Simulation summary

Task: estimate the r2SCAN+rVV10 result for O_1 on Nb(100) (remark: this method missed its lab check on barriers).
Answer: lowest hopping diffusion barrier 0.665 eV

Task: estimate the RPBE result for a single Ti adatom on W(110) under 3% of biaxial tension (remark: not checked against measurements).
Answer: lowest hopping diffusion barrier 0.496 eV

Task: estimate the r2SCAN+rVV10 result for Co_1 on Ir(110) (remark: this method missed its lab check on barriers; the slab's magnetism may be an artefact).
Answer: lowest hopping diffusion barrier 0.660 eV and activation energy for adatom exchange with a surface atom 1.158 eV

Task: estimate the rev-vdW-DF2 result for the In monomer on monolayer MoTe2 (remark: the same calculation in r2SCAN+rVV10 missed its lab check on barriers; the program warned about an electronic state).
Answer: lowest hopping diffusion barrier 0.086 eV

Q: What does RPBE give for Mg_1 on Cu(111) (remark: the same calculation in r2SCAN+rVV10 missed its lab check on barriers)?
A: The lowest hopping diffusion barrier is 0.021 eV.

Q: What does PBEsol give for Zr/anatase TiO2(101) (single adatom, bare surface) (remark: the same calculation in r2SCAN+rVV10 missed its lab check on barriers; the adatom is metastable, as it's lower once it enters or rearranges the surface)?
A: The lowest hopping diffusion barrier is 1.803 eV.

Q: What does rev-vdW-DF2 give for an isolated Zn atom on TiN(111) capped with a complete layer of O on the lattice sites of the next N layer (remark: the same calculation in r2SCAN+rVV10 missed its lab check on barriers; the search for paths was incomplete; a saddle lies slightly off the traced path; an idealized termination)?
A: The lowest hopping diffusion barrier is 0.010 eV.

Q: What does RPBE give for a single Mo adatom on Al(111) with Sn in a quarter of its top layer (remark: not checked against measurements; the adatom is metastable, as it's lower once it enters or rearranges the surface; the adatom is partly embedded, or the surface buckles under it; the added element's arrangement is assumed)?
A: The lowest hopping diffusion barrier is 1.217 eV and the activation energy for adatom exchange with a surface atom is 0.450 eV.

Task: estimate the RPBE result for Mg_1 on Pt(100) (remark: the same calculation in r2SCAN+rVV10 missed its lab check on barriers).
Answer: lowest hopping diffusion barrier 0.732 eV and activation energy for adatom exchange with a surface atom 0.749 eV

Q: What does RPBE give for a single Ag adatom on Co(0001) under 3% of biaxial tension (remark: not checked against measurements)?
A: The lowest hopping diffusion barrier is 0.041 eV.

Q: What does PBEsol give for O_1 on Rh(100) (remark: the same calculation in r2SCAN+rVV10 missed its lab check on barriers)?
A: The lowest hopping diffusion barrier is 0.228 eV.

Task: estimate the PBEsol result for a single F atom adsorbed on monolayer 1T-SnS2 (remark: the same calculation in r2SCAN+rVV10 missed its lab check on barriers).
Answer: lowest hopping diffusion barrier 0.433 eV

Q: What does RPBE give for a single O adatom on Ta(100) (remark: the same calculation in r2SCAN+rVV10 missed its lab check on barriers)?
A: The lowest hopping diffusion barrier is 0.273 eV.

Task: estimate the r2SCAN+rVV10 result for P_1 on Ru(10-10) (remark: this method missed its lab check on barriers; the slab's magnetism may be an artefact).
Answer: lowest hopping diffusion barrier 0.694 eV

Task: estimate the RPBE result for an isolated Ti adatom on Ag(111) under 3% biaxial tensile strain (remark: not checked against measurements).
Answer: lowest hopping diffusion barrier 0.013 eV

Q: What does PBEsol give for Bi_1 on Re(0001) (remark: the same calculation in r2SCAN+rVV10 missed its lab check on barriers)?
A: The lowest hopping diffusion barrier is 0.105 eV.